| Formula | Space group | Theory | Remark | net magnetization [Bohr magnetons per atom] |
|---|---|---|---|---|
| Ca₃ErGa₂ | Pmc2₁, no. 26 | r²SCAN | 4f moments left out | 0.00 |
| HfBeB | Pmmm, no. 47 | r²SCAN | - | 0.00 |
| IrInSn | F4̄3m, no. 216 | r²SCAN | - | 0.00 |
| SrMg2P2 | P-3m1 | r²SCAN | - | 0.00 |
| Ba₂PI | P3̄m1, no. 164 | r2SCAN+rVV10 | - | 0.00 |
| LaY₂B₆C₃ | R3̄m, no. 166 | r²SCAN | - | 0.00 |
| Li₂P₂S₆ | C2/m, no. 12 | r2SCAN+D4 | - | 0.00 |
| Bi₃CdO₅I | P2₁, no. 4 | r2SCAN+D4 | - | 0.00 |
| Na8PdBi7Sb2 | P4/mmm | r2SCAN+rVV10 | - | 0.00 |
| dicalcium plumbide | Pnma, no. 62 | r2SCAN+rVV10 | - | 0.00 |
| La₂YAl | Cmcm, no. 63 | r²SCAN | - | 0.00 |
| Ba₅Se₃Cl₄ | R3̄m, no. 166 | r2SCAN+rVV10 | - | 0.00 |
| Li2FeInO4 | Amm2 | r²SCAN | - | 0.00 |
| TlCa2BiTe4 | Pmmm | r2SCAN+rVV10 | - | 0.00 |
| SrC4O4 | C2/m | r²SCAN | - | 0.00 |
| MoTcCH | P3m1, no. 156 | r²SCAN | - | 0.00 |
| Ca₂GeAsN₂ | P4mm, no. 99 | r²SCAN | - | 0.00 |
| ThP₂S₆ | P4₂/m, no. 84 | HSE06+D3 | - | 0.00 |
| Li₃Pt₂Bi₂ | I4̄2d, no. 122 | r²SCAN | - | 0.00 |
| caesium auride oxide | R3̄, no. 148 | r2SCAN+rVV10 | - | 0.00 |
| NaLaGeSe₄ | I222, no. 23 | r2SCAN+rVV10 | - | 0.00 |
| ThAuSi | P6̄m2, no. 187 | r2SCAN+rVV10 | - | 0.00 |
| OsSeS | P2₁3, no. 198 | r²SCAN | - | 0.00 |
| glaserite-type K₃NaMo₂O₈ | P3̄m1, no. 164 | HSE | - | 0.00 |
| cubic TlCaF₃ | - | HSE | - | 0.00 |
| antifluorite sodium monosulfide | - | r²SCAN | - | 0.00 |
| lithium metaantimonate | C2/m, no. 12 | r²SCAN | - | 0.00 |
| Au₈PbSi | P4̄2m, no. 111 | r²SCAN | - | 0.00 |
| stannite Cu₂CdSiTe₄ | I4̄2m, no. 121 | r2SCAN+rVV10 | - | 0.00 |
| In₂SiF₆ | Fm3̄m, no. 225 | HSE | - | 0.00 |
| MgTiRh₂ | Fm3̄m, no. 225 | r²SCAN | - | 0.00 |
| Ge2BrCl3 | P3m1 | optB86b-vdW | - | 0.00 |